Simulation summary

PBEsol at r²SCAN's lattice run on alpha-aluminum(III) oxide (space group #167), C–Cu complex (C(O)–Cu(i)), charge state 0, C1 symmetry finished: average C–Al bond length over 3 bonds to the defect C = 1.922 Å